EtCp adsorbed on Ru(0001) by optB88-vdW//rev-vdW-DF2 (remark: the same calculation in rev-vdW-DF2 missed its lab check) => formation energy relative to CH₄(g) and H₂(g) 4.66 eV
SiCH₂CHCH₂(ads) on NiSi₂(111) with Si termination by optB88-vdW//rev-vdW-DF2 (remark: the same calculation in rev-vdW-DF2 missed its lab check) => formation energy relative to CH₄(g), SiH₄(g) and H₂(g) 2.15 eV
CNH adsorbed on Rh(111) with an C precoverage of 4.0 nm⁻², surface cell area 1.01 nm² by optB88-vdW//rev-vdW-DF2 (remark: the same calculation in rev-vdW-DF2 missed its lab check on clean surfaces) => formation energy relative to CH₄(g), NH₃(g) and H₂(g) 1.75 eV, adsorption energy relative to that on the clean surface (positive = destabilized) 0.27 eV
O interstitial in amorphous In-Ga-O (In:Ga = 3:1), Fermi level at the CBM, chemical potential set by ½O₂, site forming a peroxide-type O–O dimer in the 0 charge state, one atom with bond lengths of 2.07 Å to Ga and 2.25 and 2.61 Å to In, the other 2.05 and 2.19 Å to In by DD-PBE0 (remark: a learned potential made the glass; not checked against measurements, and a related check on crystals missed; one site in one model) => formation energy in charge state 0 1.04 eV, formation energy in charge state -2 -0.62 eV